FE KNbO3 (tetragonal, P4mm, (001) orientation) between the Rh-terminated faces of two RhAl(001) electrodes shorted together, 16 cation planes thick, ending in NbO2 below and KO above, CsCl-type RhAl strained to fit the film, abrupt single-domain model, polarized toward the top interface, at the interface that the polarization points away from by r2SCAN+rVV10 (remark: not checked against measurements; the electrode is strained by up to 5.6%) -> areal density of contacts from the film's O to the electrode's Rh 12.7 per nm², shortest length of contacts from the film's O to the electrode's Rh 2.11 Å, mean length of contacts from the film's O to the electrode's Rh 2.11 Å, areal density of contacts from the film's Nb to the electrode's Rh 25.4 per nm², shortest length of contacts from the film's Nb to the electrode's Rh 2.95 Å, mean length of contacts from the film's Nb to the electrode's Rh 2.95 Å